DFT results

r²SCAN+rVV10 run on KUOS2 (space group P21/m) finished: field gradient Vzz (K) = 1.55 ×10²¹ V/m², field gradient's asymmetry (K) = 0.08, quadrupole coupling size (K) = 2.26 MHz, highest NQR line (K) = 1.13 MHz, field gradient Vzz (O) = -0.96 ×10²¹ V/m², field gradient's asymmetry (O) = 0.06
r2SCAN run on ZrMnCoP2 (space group I-4m2, no. 119) finished: colour CIELAB (L*) = 73, colour CIELAB (a*) = 0.00, colour CIELAB (b*) = 2, colour CIELAB (C*) = 2